Calculated properties

Fe₆AlSi (space group #166) was studied in PET-OMat-S (machine-learned potential), where its compression modulus equals 166 GPa. Within SevenNet-0 (machine-learned potential), IrNi₆Cu (space group #123) is found to have an E_f of 0.03 eV/atom. Within rMS-RPBEl, CaMgYTaO6 (space group F-43m) is found to have a hole effective mass mh* harmonically averaged over directions of 1.143 m₀. Within vdW-DF2, a 2D slab of ScGeBiTe₄ (+1.5% biaxial strain in its plane) (remark: doubtful) is found to have an EA of 5.42 eV.